Calculations on gamma-Li₃PS₄ with r2SCAN meta-GGA yield a formation energy of -1.08 eV per atom.
With r2SCAN meta-GGA, we obtain for Mn11Pd21 (P4/mmm) a Mn c-axis RMS displacement at 298 K of 0.080 Å, a √⟨u_⊥c²⟩ of Mn at 298 K of 0.082 Å, a Pd c-axis RMS displacement at 298 K of 0.079 Å and a √⟨u_⊥c²⟩ of Pd at 298 K of 0.075 Å.
With r2SCAN meta-GGA, we obtain for GdBi2O4Br (P4/mmm) (at 600 K) a phonon frequency below which 50% of the heat is carried of 55 cm^-1 and a phonon frequency below which 90% of the heat is carried of 307 cm^-1.
Calculations on holes in HfNCl (R-3m) with HSE06 + SOC yield a thermopower S with 1e+18 carriers/cm³ at 300 K of 500 μV K⁻¹, a thermopower S with 1e+19 carriers/cm³ at 300 K of 305 μV K⁻¹, a thermopower S with 1e+20 carriers/cm³ at 300 K of 129 μV K⁻¹ and a thermopower S with 1e+21 carriers/cm³ at 300 K of 31 μV K⁻¹.
With r²SCAN + SOC, we obtain for monoclinic HfZrTiNi₃PdAs₄ (No. 6) (remark: The undoped crystal's own electrons and holes change the coefficient by 10 μV/K or more up to 10²⁰ per cm³ at 300 K, up to 10²¹ at 600 K and up to 10²¹ at 900 K, and the second set's often at heavier doping and lower temperature too. Those values, of which some even have their sign reversed, hang on the overlap, and on giving electrons and holes the same relaxation time. r2SCAN can close a real gap. HSE06 gives these bands no gap) an undoped electrical conductivity over relaxation time at 300 K of 14 ×10¹⁸ per Ω m s, an undoped electrical conductivity over relaxation time at 600 K of 18 ×10¹⁸ per Ω m s and an undoped electrical conductivity over relaxation time at 900 K of 23 ×10¹⁸ per Ω m s.
With r2SCAN meta-GGA, we obtain for monoclinic Nd₂MgTiO₆ (No. 14) an RMS atomic displacement (Ti, a axis, 298 K) of 0.062 Å, an rms displacement of Ti along the b axis at 298 K of 0.063 Å, a Ti c-axis RMS displacement at 298 K of 0.061 Å, an RMS atomic displacement (O, a axis, 298 K) of 0.076 Å, an rms displacement of O along the b axis at 298 K of 0.077 Å and an O c-axis RMS displacement at 298 K of 0.076 Å.
Calculations on rhombohedral Rb₄CaBr₆ (No. 167) with r²SCAN+rVV10 (remark: without LO-TO splitting) yield a maximum zone-center phonon frequency (no LO-TO splitting) of 209 cm^-1.
Calculations on KYSiS4 (P21) (at 600 K) with r2SCAN meta-GGA yield a heat-carrier mean free path (median) of 6.4 nm, a median group velocity of heat-carrying phonons of 2.4 km s⁻¹ and a thermal-conductivity-weighted median phonon lifetime of 2.3 ps.
With r2SCAN meta-GGA, we obtain for monoclinic BiScO₃ (No. 12) a NN Sc–O separation of 2.09 Å and a NN Bi–O separation of 2.11 Å.
With HSE06 + SOC, we obtain for hole transport in tetragonal WO₃ (No. 130) a thermopower S with 1e+18 carriers/cm³ at 600 K of 861 μV K⁻¹, a thermopower S with 1e+19 carriers/cm³ at 600 K of 662 μV K⁻¹, a thermopower S with 1e+20 carriers/cm³ at 600 K of 464 μV K⁻¹ and a thermopower S with 1e+21 carriers/cm³ at 600 K of 267 μV K⁻¹.
With HSE06 + SOC, we obtain for n-type carriers in orthorhombic Tl₂P₂S₆ (No. 71) a thermopower S with 1e+18 carriers/cm³ at 900 K of -729 μV K⁻¹, a thermopower S with 1e+19 carriers/cm³ at 900 K of -531 μV K⁻¹, a thermopower S with 1e+20 carriers/cm³ at 900 K of -333 μV K⁻¹ and a thermopower S with 1e+21 carriers/cm³ at 900 K of -140 μV K⁻¹.
With r2SCAN meta-GGA, we obtain for monoclinic NiPt₃Si₄ (No. 11) a mean CLTE (100 K) of 5.7 10⁻⁶/K, a mean CLTE (200 K) of 8.5 10⁻⁶/K, a mean CLTE (300 K) of 9.5 10⁻⁶/K, a mean CLTE (400 K) of 9.9 10⁻⁶/K, a mean CLTE (500 K) of 10.1 10⁻⁶/K and a mean CLTE (700 K) of 10.3 10⁻⁶/K.
Calculations on n-type carriers in ε-MoO₃ with r²SCAN + SOC yield a thermopower S with 1e+18 carriers/cm³ at 300 K of -598 μV K⁻¹, a thermopower S with 1e+19 carriers/cm³ at 300 K of -400 μV K⁻¹, a thermopower S with 1e+20 carriers/cm³ at 300 K of -208 μV K⁻¹ and a thermopower S with 1e+21 carriers/cm³ at 300 K of -64 μV K⁻¹.
With r2SCAN meta-GGA, we obtain for Zn3SeS2 (Cc) (remark: signs depend on the cell's orientation) a piezoelectric strain constant d11 of 0.7 pC/N, a piezoelectric strain constant d12 of -0.7 pC/N, a piezoelectric strain constant d13 of 0.0 pC/N, a piezoelectric strain constant d15 of 0.9 pC/N, a piezoelectric strain constant d24 of 1.1 pC/N and a piezoelectric strain constant d26 of -1.4 pC/N.
With r²SCAN+rVV10, we obtain for trigonal Ca₂SnBr₆ (No. 162) (at 300 K) a median vg (heat carriers, lowest-κ direction) of 0.73 km s⁻¹ and a τ_median of heat carriers along the axis of smallest κ of 6.0 ps.
With r2SCAN meta-GGA, we obtain for cubic SrIrP (No. 198) (remark: without LO-TO splitting) a maximum zone-center phonon frequency (no LO-TO splitting) of 413 cm^-1.